At the PET-OMAD-S (machine-learned potential) level, CdPt2Si2 [C2/m] (using the MgPt2Si2 cell parameters) (remark: without LO-TO splitting) shows an ω_max(Γ) of 415 cm-1.
According to DFT-LDA, SrAgZn2In [Imm2] has an electronic density of states near the Fermi level (within about 0.2 eV) of 0.529 states/eV per atom.